Calculated properties

Formula & Space group & System & Functional & Remark & Result \\
\hline
trigonal Ga3 N2 P1 & P31m & (10$\bar{1}$0) surface, d$_{slab}$ = 10.2 Å & HSE06 hybrid DFT & - & ionization energy 6.11 eV \\
Y8Si3Te4Se & R-3m & neutral C interstitial, 32-atom cell, from the pure elements & r2SCAN meta-GGA & - & formation energy 1.88 eV \\
EuIn4 & - & (110) film, about 9 Å thick, with Sn for the outermost In & r2SCAN meta-GGA & - & spin polarisation near the Fermi level 26.09 %; largest spin moment on one atom 6.997 μB \\
N1 Sn1 Ti2 & - & (11$\bar{2}$0) surface slab, around 8 Å in thickness, indices relative to the ordered structure's axes, outermost Sn exchanged for Pb & r2SCAN meta-GGA & - & density of states within about 0.2 eV of the Fermi level 0.593 states/eV per atom \\
Pt2PdTe4Se2 & Cm & - & PET-OMat-S (machine-learned potential) & doubtful: it includes the strain energy of another functional's geometry & energy of mixing from Pt2PdTe6 and Pt2PdSe6 in the P-31m structure 9.708 meV/atom \\
monoclinic Ge1 In2 Sn1 Te4 & P2/m & Si substitutional on Ge, on 1 of 4 sublattice sites & HSE06 hybrid DFT & - & substitution energy 0.68 eV \\
Ca4RhAg3 & R-3m & (10-10) surface, 4.4 Å film & HSE06 hybrid DFT & doubtful: it includes the strain energy of another functional's geometry & surface energy 0.65 J/m2 \\
monoclinic Bi1 In3 Se1 & P2$_{1}$/m & (0 1 0) surface, d$_{slab}$ = 8.9 Å & DFT (PBEsol) & - & ionization energy 4.31 eV \\